With PBEsol on r2SCAN geometries, we obtain for interstitially incorporated Rh in amorphous La2O3 (mean over cells' lowest sites) (remark: not checked against measurements; a learned potential made the glass) a (3+/2+) thermodynamic transition level above the valence band edge of 0.65 eV, a (2+/+) thermodynamic transition level above the valence band edge of 0.95 eV and a (+/−) thermodynamic transition level above the valence band edge of 2.02 eV.